DFT results

We ran HISS on a Si vacancy near the interface of SiO2 on Si0.75Ge0.25(110) strained to Si (2.6 Å into the Si0.75Ge0.25 from interface 2, at a site bonded to 2 Ge + 2 Si) (remark: one site in one model; shallow levels aren't counted; includes a wider rearrangement of the stack) and found that its stable charge with the Fermi level at the VBM of Si0.75Ge0.25 is 0.00 e and its stable charge with the Fermi level at the CBM of Si0.75Ge0.25 is -2 e.